| crystal | symmetry | system | method | remark | result |
|---|---|---|---|---|---|
| Cd$_{3}$Zn$_{3}$S$_{2}$TeSe$_{3}$ | Pm, monoclinic | - | PET-OMAD-S (machine-learned potential) | - | formation energy -0.59 eV/atom |
| Ba2Ca2Ag4TeS3F4 | I4mm | - | SevenNet-l3i5 (machine-learned potential) | - | formation energy -1.97 eV/atom |
| Ba2LaRuO6 | P-1, no. 2 | - | HISS | not the ground state | calculated widest gap near the Fermi level 3.241 eV; calculated gap between filled and empty levels 3.241 eV |
| PtAgCu$_{2}$ | R$\bar{3}$m, rhombohedral | - | PBEsol | - | lowest optical phonon at the zone centre (negative if imaginary) 36.18 cm⁻¹ |
| Zr$_{2}$Ge (100) | I4/mmm, tetragonal | 3.9-Å-thick slab | optPBE-vdW | - | density of states within about 0.2 eV of the Fermi level 1.456 states/eV per atom |
| SrAgCu (11$\bar{2}$0) | P$\bar{6}$m2, hexagonal | 6.7-Å-thick slab | PBEsol | - | surface energy 0.85 J/m2 |
| Co$_{5}$Se$_{8}$ (001) | F$\bar{4}$3m, cubic | 4.8-Å-thick slab | PBEsol | - | calculated band gap 0.00 eV |
| BaUSi$_{2}$O$_{8}$ | Cmcm, orthorhombic | neutral missing O atom (site 2 of 5), 24-atom supercell | r2SCAN | doubtful: differences from other cells or methods may come from unequal k-meshes, smearings or other settings | largest spin moment on one atom 1.582 μB |
| Sr$_{3}$PdSn$_{3}$Bi$_{2}$ | - | (10$\bar{1}$0) thin film, around 14 Å in thickness, indices relative to the ordered structure's axes, outermost Sr exchanged for Eu | PBEsol | - | spin polarisation near the Fermi level 71.82 %; largest spin moment on one atom 6.806 μB |
| samarium nickel silicide SmNi2Si2 | I4/mmm | neutral Si_Ni, supercell size: 25 atoms | HSE06 | - | density of states within about 0.4 eV of the Fermi level 0.388 states/eV per atom; spin polarisation near the Fermi level 15.05 %; net spin moment of the cell 29.92 μB; largest spin moment on one atom 5.606 μB |
| ThPo$_{2}$Br$_{2}$ | C2/m, monoclinic | Se-for-Br substitution, 1 out of 12 | PET-MAD-S 1.6 (machine-learned potential) | - | substitution energy 1.18 eV |
| ordered Ga$_{0.375}$Al$_{0.625}$P$_{0.25}$As$_{0.75}$ | R3m, rhombohedral | In-for-Al substitution (site 4 of 5), 1 out of 15 | WC | doubtful: it includes the strain energy of another functional's geometry | substitution energy 0.69 eV |
| half-Heusler ScNiSb (110) | - | 10.7-Å-thick slab | PBEsol | - | surface energy 1.59 J/m2 |
| Al5P2AsSb2 | Imm2 | neutral As-on-P antisite, 70-atom cell, from the pure elements | PET-OMAD-S+D3(BJ) (machine-learned potential) | - | formation energy 0.24 eV |
| ordered CdTe$_{0.5}$S$_{0.25}$Se$_{0.25}$ | Cm, monoclinic | - | LAK | doubtful: it includes the strain energy of another functional's geometry | formation energy -0.71 eV/atom |
| T′-La$_{4}$Ni$_{3}$O$_{8}$ | - | - | LDA | - | net spin moment of the cell 2.203 μB; largest spin moment on one atom 0.360 μB |